Calculated properties

Calculations on Ag2ZnSiO4 (Pc, monoclinic) with r2SCAN yield an enthalpy of formation of -1.60 eV atom⁻¹.
With r2SCAN+rVV10, we obtain for Ag2CdSiO4 (Pna21, orthorhombic) a computed Eg (direct) of 0.75 eV.